| Crystal | Space group | Case | experiment | Theory | Result |
|---|---|---|---|---|---|
| rhombohedral RbBe₂BO₃F₂ | R32 | - | a = 4.434, c = 19.758 Å (R32, single crystal, X-ray diffraction) | DFT-PBE | lattice constant a 4.475 Å; lattice constant c 20.52 Å; density 2.804 g/cm³; mean distance to the nearest neighbour 1.624 Å |
| orthorhombic LiMnF₃ | Pccn | - | - | DFT-HSE06 | calculated band gap 4.90 eV |
| AlS | P63mc | - | - | PET-OMat-S+D3(BJ) (machine-learned potential) | volume 21.3 Å³/atom |
| WTe2 | - | sheet, +1% biaxial strain in its plane | - | WC | ionization energy 4.87 eV |